| Compound | Method | Remark | Result |
|---|---|---|---|
| a-Se-As-Ge (41 at.% As and 10 at.% Ge, balance Se) | HSE06 | a learned potential made the glass | calculated band gap excluding tail states 2.125 eV |
| amorphous Si69La21Al10 oxynitride with 50% N | r²SCAN+rVV10 | a learned potential made the glass; this method failed its lab check; its conductivities tend to be low | kAF (T = 300 K) 0.866 W/m-K; thermal diffusivity at 300 K 0.433 mm²/s |